First-principles data

According to LDA, cadmium carbodiimide (space group R-3m) (+0.5% (0001) biaxial strain) has an average high-frequency dielectric constant of 4.582, a mean long-wavelength refractive index of 2.140 and a birefringence (ne − no) of 0.726. At the PET-OMat-S (machine-learned potential) level, BiInS2 (space group P2/c) (remark: without LO-TO splitting) shows a highest optical phonon frequency at Γ of 323 cm-1. At the r2SCAN level, CdPt3 (space group Cmmm) (same cell size and shape as Pt3In) shows an average nearest-neighbour interatomic distance of 2.809 Å and an average of the 12 shortest interatomic distances from the Cd site of 2.855 Å. At the LC-ωPBE level, Cs2RbMg3H9 (space group R-3m) shows a computed bandgap of 8.94 eV. At the r2SCAN level, AgCdPtZn (space group P4mm) (remark: doubtful) shows a ⟨vF⟩ of 8.745 10⁵ m/s. At the LDA+U level, Ag3LiSe4Ti (space group P-43m) shows a lowest q = 0 optical phonon frequency ν_opt (minus sign if imaginary) of 31.09 cm-1, an average high-frequency dielectric constant of 7.279, a mean long-wavelength refractive index of 2.698 and a birefringence (ne − no) of 0.000. At the PBEsol level, LaO8Ta2Y (space group P2) shows a computed bandgap of 3.95 eV. At the r2SCAN+SOC level, Cu3GeLa2 (space group Pmm2) shows a cell volume per atom of 21.6 Å^3/atom. At the r2SCAN level, Rh2ZnIn (space group P4/mmm) (+1% biaxial strain in the (110) plane) shows a unit cell dimension a of 3.108 Å, a cell parameter along the c axis of 6.217 Å, a theoretical density of 10.67 g cm⁻³, an average nearest-neighbour interatomic distance of 2.648 Å, a minimum first-shell distance around In of 2.735 Å and a maximum distance from In to its first-shell neighbors of 3.108 Å. According to r2SCAN+SOC, Ag5Ir2 (space group C2/m) has a computed bandgap of 0.00 eV. According to PBEsol, Hf3S2Se3Te (space group P3m1) (remark: doubtful: it includes the strain energy of another functional's geometry) has a formation energy of -1.32 eV per atom. At the HSE06 level, InAlSe3 (space group Cc) shows a lowest q = 0 optical phonon frequency ν_opt (minus sign if imaginary) of 47.54 cm-1. At the HSE06 level, C2KPtRb (space group P3m1) shows a formation energy of -0.14 eV per atom. According to PBEsol, TaRhNiAu (space group I-4m2) has a lowest q = 0 optical phonon frequency ν_opt (minus sign if imaginary) of 99.03 cm-1. At the r2SCAN+D3(BJ)-ATM level, AgAlCd2Te4 (space group I-42m) (+1.5% (001) biaxial strain) shows an energy relative to the unstrained structure of 1.836 meV/atom and a ⟨σ∥⟩ (tension positive) of 0.596 GPa. According to r2SCAN, Rb2P3N3 (space group Fmmm) (remark: doubtful: two programs disagree under PBEsol) has an excess enthalpy over a mechanical mixture of I4/mcm RbN3 and I4/mcm RbP3 of 137.4 meV/atom.